DFT results

According to PET-MAD-S 1.6 (machine-learned potential), TiPtAl [P63/mmc] (+1.2% uniaxial strain parallel to [11-20]) has a lowest optical phonon at the zone centre (negative if imaginary) of 77.95 cm⁻¹.

At the DFT-PBEsol level, AlScIn2N4 [Cm] shows a lowest optical phonon at the zone centre (negative if imaginary) of 133.7 cm⁻¹, a mean electronic relative permittivity of 8.548 and a long-wavelength refractive index (mean over directions) of 2.924.

At the AM05 level, Cd3BiClI2 [Pm] shows a lowest optical phonon at the zone centre (negative if imaginary) of 10.31 cm⁻¹.

According to DFT-PBEsol, SrGaB2O6 [R-3] ((0001)-plane biaxial strain: +0.5%) has a lowest optical phonon at the zone centre (negative if imaginary) of 122.9 cm⁻¹.

At the DFT-PBEsol level, Mo4RhPt3 [Amm2] shows a lowest optical phonon at the zone centre (negative if imaginary) of 103.9 cm⁻¹, an electron-phonon coupling constant λ of 0.330 and an electrons' mean free path at 300 K of 8.292 nm.

At the DFT (r2SCAN) level, rhombohedral perovskite potassium metaniobate (+0.5% uniaxial strain parallel to [1-100]) (remark: doubtful: the cells may differ in a second way, such as a distortion that only some of them made, so their differences needn't come from the stated change) shows a lowest optical phonon at the zone centre (negative if imaginary) of 185.1 cm⁻¹, a mean lattice thermal conductivity at 300 K of 9.164 W/(m K), a lattice thermal conductivity across the c axis at 300 K of 8.943 W/(m K), a lattice thermal conductivity along the c axis at 300 K of 9.608 W/(m K) and a mean lattice thermal conductivity at 300 K with a single isotope of each element of 9.219 W/(m K). As measured, unstrained KNbO3 (orthorhombic, Amm2) has a thermal conductivity of 4 W/(m K).

At the PET-MAD-S 1.6 (machine-learned potential) level, AlSiO3 [P-31m] shows a lowest optical phonon at the zone centre (negative if imaginary) of 271.0 cm⁻¹, a mean lattice thermal conductivity at 300 K of 51.22 W/(m K), a lattice thermal conductivity across the c axis at 300 K of 57.55 W/(m K), a lattice thermal conductivity along the c axis at 300 K of 38.55 W/(m K) and a mean lattice thermal conductivity at 300 K with a single isotope of each element of 51.50 W/(m K).

At the hybrid DFT (HSE06) level, caesium tin iodide (CsSnI3) [I4/mcm] shows a lowest optical phonon at the zone centre (negative if imaginary) of -38.23 cm⁻¹.